Simulation summary

PBEsol predicts that rhombohedral LaSc2RuO6 in R3 has a lattice constant a of 5.444 Å, a lattice constant c of 14.44 Å, a density of 5.722 g/cm³, a mean distance to the nearest neighbour of 2.061 Å, a shortest distance from Ru to its first shell of neighbours of 2.028 Å and a longest distance from Ru to its first shell of neighbours of 2.148 Å. As measured, ZnSe (F-43m) has a density of 5.263 g/cm³ (stilleite, cubic, 298 K, X-ray cell volume) and a = 5.66 Å (cF8). PBEsol predicts that ZnSe has a density of 5.358 g/cm³, a mean distance to the nearest neighbour of 2.440 Å, a lattice constant a of 5.635 Å and a mean distance from the Zn site to its 4 nearest neighbours of 2.440 Å. PBEsol predicts that tetragonal Ruddlesden-Popper Sr3Hf2O7 in I4/mmm has a volume of 14.5 Å³/atom. PET-OMat-S (machine-learned potential) predicts that In2BAlAs4 in P3m1 has a formation energy of 0.01 eV/atom.